Calculated properties

Crystal, Space group, Theory, Remark, Result
ScSbSe3, P21/m, PBEsol, doubtful, "orientationally averaged electronic relative permittivity ε_r,∞ 13.57; n_avg (long-wavelength limit, mean over directions) 3.684"
ordered Nb₂Te₀.₇₅S₀.₂₅, I4mm, r²SCAN+rVV10+SOC, -, calculated VBM–CBM gap 0.00 eV
MgAg2SiS4, P-42m, MGGAC, -, calculated VBM–CBM gap 1.96 eV
FeN, I4/mmm, HSE06, -, electronic density of states near the Fermi level (within about 0.4 eV) 0.211 states/eV per atom; ω_max(Γ) of the simulation cell 514.0 cm^-1; maximum local spin moment 4.018 Bohr magnetons